Computed values

vacancy-ordered double perovskite Br6PtRb2 (space group Fm-3m, #225) was studied in PBE, where its heat of formation equals -1.03 eV atom⁻¹. Within PBE, HoIrSi (space group Pnma, #62) is found to have a heat of formation of -1.07 eV atom⁻¹. C3S4Ta5 (space group P3m1, #156) was studied in PBE, where its heat of formation equals -0.85 eV atom⁻¹. AlAuLu (space group P-6m2, #187) (spin-unpolarized) was studied in r2SCAN, where its heat of formation equals -0.80 eV atom⁻¹. Within r2SCAN+D4, SbNH3Cl7 (space group P1) is found to have a heat of formation of -0.69 eV atom⁻¹. When O2Ti (phase not stated) is measured, the formation enthalpy is -3.14 eV/atom (298 K). Within r2SCAN+U, O2Ti-II (space group Pbcn, #60) is found to have a heat of formation of -3.30 eV atom⁻¹. wurtz-stannite CdGeLi2O4 was studied in r2SCAN, where its heat of formation equals -1.94 eV atom⁻¹. Within r2SCAN, LiSn2Te3 (space group P3_112, #151) is found to have a heat of formation of -0.46 eV atom⁻¹. Within PBE, SbOF (space group P21/c) is found to have a heat of formation of -1.77 eV atom⁻¹. Within HSEsol, PbS2Sn (space group Pmc2_1, #26) is found to have a heat of formation of -0.52 eV atom⁻¹. Within r2SCAN+rVV10, cubic perovskite Cl3MnTl (space group Pm-3m, #221) is found to have a heat of formation of -1.52 eV atom⁻¹. HfMnO3 (space group Pna2_1, #33) was studied in r2SCAN+U, where its heat of formation equals -3.09 eV atom⁻¹. Mg13Ni2Pb2 (space group I4/mmm, #139) (spin-unpolarized) was studied in r2SCAN, where its heat of formation equals -0.07 eV atom⁻¹. Within r2SCAN, CaAu2Be2 (space group I4/mmm) is found to have a heat of formation of -0.33 eV atom⁻¹. Within r2SCAN, NbW8Mn (space group R3m) is found to have a heat of formation of 0.04 eV atom⁻¹. Within PBE, IrMnNi (space group Imm2, #44) is found to have a heat of formation of -0.14 eV atom⁻¹.